According to WC, the Cd_Cu defect (site 4 of 4) in Cu7Pd (Pmmm, No. 47) (with 14.3% cadmium) has a D(E) averaged from about 0.4 eV below to about 0.4 eV above EF of 0.305 states/eV per atom.
At the DFT-PBE level, Hg substituting for Al (next to 3 As and 1 P) in GaAl2P2As (P3m1) (1 in 8) (remark: doubtful: it includes the strain energy of another functional's geometry) shows an energy of substitution of 2.08 eV.
According to DFT-PBEsol, MnVSr3O8 (R3m, No. 160) has a largest single-site spin moment (m_max) of 1.581 Bohr magnetons.
According to DFT-PBE, the (001) surface of ZrOS (P213) (11.5 Å film) has a mean nearest-neighbour distance of 2.192 Å, a height difference between the highest and lowest nuclei in the film of 9.880 Å and a min. internuclear distance of 1.907 Å.
At the PBE+D3(BJ) level, ordered WS1.5Se0.5 (P3m1, No. 156) shows a cell length a of 3.183 Å and a unit cell dimension c of 12.29 Å.
According to DFT-PBEsol, α-AlLiO2 (11-20) (11.2-Å-thick slab) has a specific surface energy of 2.20 J/m2.
According to DFT-PBEsol, the (001) surface of rock-salt ZrN (Fm-3m) (15.9 Å film) (remark: doubtful: the k-mesh, or the interpolation on it, may be too coarse) has a work function φ of 2.37 eV. When ZrN (Fm-3m) is measured, the work function is 3.9 eV.
At the DFT-HSE06 level, AgAuF4 (I4/mcm) shows a computed band gap of 2.46 eV.